Simulation summary

| compound | symmetry | case | method | remark | result |
|---|---|---|---|---|---|
| monoclinic FeAg2F6 | C2/m | - | DFT-r2SCAN | - | spin wave stiffness 199 meV Å²; exchange stiffness 2.6 pJ/m |
| tetragonal AuPdTi2 | P4/mmm | gold-197 Mössbauer spectra | DFT-r2SCAN | - | quadrupole splitting (Au) -1.81 mm/s; field gradient Vzz (Au) -17.0 ×10²¹ V/m²; field gradient's asymmetry (Au) 0.00 |
| tetragonal Ni2CoV | I-4m2 | - | r2SCAN with spin–orbit coupling | - | magnetic anisotropy constant 0.20 MJ/m³; magnetic anisotropy energy 0.028 meV per magnetic atom |
| triclinic Hg3AgCl8 | P-1 | - | r2SCAN+rVV10 | - | field gradient Vzz (Ag) -6.29 ×10²¹ V/m²; field gradient's asymmetry (Ag) 0.21 |
| orthorhombic NbBa3As3O | Pnma | - | r2SCAN+rVV10 and r2SCAN | - | hole polaron mass 1.4 m_e |
| Rb3Tl3PuBr8 | R-3m | - | r2SCAN+rVV10 shifted to the HSE06 gap | - | refractive index at long wavelengths 1.90; electronic permittivity 3.62; refractive index at 589 nm 1.86; birefringence at long wavelengths 0.104; birefringence at 589 nm 0.120; onset of direct absorption at 1 per μm 1.20 eV |
| CaTi2O5 | Pbam | Ni on Ti's site, site 4h at 0.12 0.64 0.5, in the growth that favours it most | r2SCAN with HSE06 band edges | further charges may be stable | formation energy with Fermi level at valence band top (charge +4) -0.88 eV; formation energy with Fermi level at valence band top (charge +3) -0.66 eV; formation energy with Fermi level at valence band top (charge +2) 0.14 eV; formation energy with Fermi level at valence band top (charge +1) 0.97 eV |
| monoclinic KNaO4 | P2/c | - | r2SCAN shifted to the HSE06 gap | - | refractive index at long wavelengths 1.55; electronic permittivity 2.40; refractive index at 589 nm 1.66; birefringence at long wavelengths 0.167; birefringence at 589 nm 0.232; onset of direct absorption at 1 per μm 2.54 eV |